C10H10AgF6N4PS (#18) by DFT-HSE06 => calculated bandgap 4.02 eV
K2TiF8 (#12) by DFT-r2SCAN => Vzz(K) -1.70 ×10²¹ V/m², quadrupole asymmetry parameter for potassium 0.53, magnitude of the K quadrupole coupling constant 2.48 MHz, maximum potassium nuclear quadrupole resonance (NQR) frequency 1.29 MHz, Vzz(Ti) 1.88 ×10²¹ V/m², quadrupole asymmetry parameter for titanium 0.32
Zr5Ge3 (#193) by DFT-r2SCAN => elastic stiffness C11 251 GPa, elastic stiffness C12 95.8 GPa, elastic stiffness C13 55.9 GPa, elastic stiffness C33 243 GPa, elastic stiffness C44 72.2 GPa
Y6Rh5In (Immm) by DFT-r2SCAN => density of states at the Fermi level 0.55 per eV per atom